{"formula": "V_O + NH complex near the a-HfO2/a-InGaZn4O7 interface", "case": "at a depth of 0.2 Å in amorphous HfO2 from interface 1", "xc": "TASK", "remark": "one site in one model; the glass itself may hold the carrier; the passivant doesn't stay bonded at the defect; the defect moves or rebonds away from this site; includes a wider rearrangement of the stack; its depth differs with its charge; the same calculation in HSE06 missed its lab check", "Et − Ev (+4/+3), a-InGaZn4O7 [eV]": 0.62}